Computed values

HSE gives Ca3ZrTi2O9 (P-3m1) (remark: doubtful: it includes the strain energy of another functional's geometry) a formation energy from the elements of -3.27 eV/atom.
r²SCAN predicts that Li2HgSiS3Se (No. 8) has a formation energy from the elements of -0.96 eV/atom.
BEEF-vdW predicts that Ir7GeSi6 (P4/mmm) (remark: doubtful: it includes the strain energy of another functional's geometry) has a formation energy from the elements of -0.27 eV/atom.
GGA-PBEsol gives SrSbAsO6 (P-31m) a formation energy from the elements of -1.85 eV/atom.
PBEsol+D3(BJ) predicts that Cd2SnGeP4 (No. 1) (remark: doubtful: it includes the strain energy of another functional's geometry) has a formation energy from the elements of 0.00 eV/atom.
vdW-DF2 predicts that V4NO (No. 109) has a formation energy from the elements of -1.04 eV/atom.
vdW-DF2 predicts that the calcium hafnium sulfide CaHfS3 (No. 148) (remark: doubtful: it includes the strain energy of another functional's geometry) has a formation energy from the elements of -2.08 eV/atom.
r²SCAN predicts that Ba3P2O2S6 (No. 164) has a formation energy from the elements of -1.90 eV/atom.
PET-OMat-S (machine-learned potential) predicts that the Ru-Co-Sn compound Ru3Co4Sn2 (No. 164) (remark: not the ground state) has a formation energy from the elements of 0.23 eV/atom.
HSE gives Ta2Sn2S7Se (No. 156) (remark: doubtful: it includes the strain energy of another functional's geometry) a formation energy from the elements of -0.69 eV/atom.
HSE gives the strontium lithium yttrium sulfide SrLi2Y3S6 (No. 12) a formation energy from the elements of -2.11 eV/atom.
HSE gives the Ti-Mo-Co compound Ti3MoCo4 (No. 166) (remark: doubtful: it includes the strain energy of another functional's geometry) a formation energy from the elements of -0.39 eV/atom.
r²SCAN+rVV10 predicts that the Ru-Pt compound Ru3Pt (No. 44) has a formation energy from the elements of 0.06 eV/atom.
r²SCAN predicts that In5GaAs4Sb2 (No. 25) has a formation energy from the elements of -0.31 eV/atom.
HSE predicts that BaMgLaTaO6 (No. 216) has a formation energy from the elements of -3.19 eV/atom.
RPA@r²SCAN gives Ta2W3Ti2 (R-3m) a formation energy from the elements of 0.05 eV/atom.
r²SCAN+SOC gives the Ba-Sr-Mg compound BaSr4Mg (No. 38) (remark: doubtful: it includes the strain energy of another functional's geometry) a formation energy from the elements of 0.06 eV/atom.
WC gives the lithium chromium selenide LiCrSe2 (No. 164) a formation energy from the elements of -0.84 eV/atom.
GGA-PBEsol gives AgPdSn (F-43m) a formation energy from the elements of -0.20 eV/atom.
r²SCAN-L gives the Ir-Ag-Ni-Al compound IrAgNi2Al4 (No. 107) a formation energy from the elements of -0.50 eV/atom.
GGA-PBEsol predicts that the Ti-Ru-Ir compound Ti3Ru2Ir (No. 139) (I4/mmm ordering, 56% unlike pairs) has a formation energy from the elements of -0.78 eV/atom.
LAK gives Mo2STe3 (P-3m1) (P3m1 order with 14% unlike pairs) (remark: doubtful: it includes the strain energy of another functional's geometry) a formation energy from the elements of -0.34 eV/atom.
PET-OMat-S (machine-learned potential) gives the Co-Pd-Ni compound Co6Pd5Ni (No. 71) (remark: doubtful: it relaxed to a cell whose proportions differ from the given one's by over 8%) a formation energy from the elements of 0.07 eV/atom.
LDA predicts that Zr2IrNi3Si4 (P-4m2) (remark: doubtful: it includes the strain energy of another functional's geometry) has a formation energy from the elements of -0.93 eV/atom.